Simulation summary

a substrate-free HfO2 film with a thickness of 8 cation layers, cut parallel to the (101) plane of the polar Pca21 crystal (polar axis [001], Cl-substituted surfaces, 1 O per 36 Å² on each face exchanged for 2 Cl apiece) was studied in r2SCAN+rVV10 (remark: not checked against measurements; it may have no barrier to the lower form; only metastable), where its ⟨q_Bader⟩ of cations in cation layer 7 (numbered from the surface that P points to) equals 2.66 e and its ⟨q_Bader⟩ of cations in cation layer 8 (numbered from the surface that P points to) equals 2.60 e.